compound & space group & case & theory & result \\
\hline
orthorhombic ordered AlTe$_{0.5}$S$_{0.5}$ & #69 & - & DFT (PBEsol) & density of states within about 0.2 eV of the Fermi level 0.118 states/eV per atom \\
Pt3Zn3Sn2 & Pmm2 & - & r2SCAN+rVV10 & density of states within about 0.2 eV of the Fermi level 0.352 states/eV per atom \\
MgSc2Al & Fm-3m & - & DFT (PBEsol) & density of states within about 0.2 eV of the Fermi level 0.660 states/eV per atom; mean Fermi velocity 3.167 10⁵ m/s \\
trigonal CuNiPt & #156 & - & DFT (PBEsol) & density of states within about 0.2 eV of the Fermi level 1.183 states/eV per atom; mean Fermi velocity 3.137 10⁵ m/s; spin polarisation near the Fermi level -61.92 %; largest spin moment on one atom 0.544 μB \\
cubic NiW$_2$ & #225 & - & RPBE & density of states within about 0.2 eV of the Fermi level 1.326 states/eV per atom \\
tetragonal Sr$_2$IrO$_4$ (distrontium iridium tetroxide) & #139 & - & DFT (PBE) & density of states within about 0.2 eV of the Fermi level 0.503 states/eV per atom \\
trigonal CoIr$_2$Si$_6$ & #164 & - & DFT (r2SCAN) & density of states within about 0.2 eV of the Fermi level 0.312 states/eV per atom \\
MgSi2 & R-3m & +0.8% uniaxial strain along [0001] & DFT (r2SCAN) & density of states within about 0.2 eV of the Fermi level 0.241 states/eV per atom; mean Fermi velocity 7.774 10⁵ m/s \\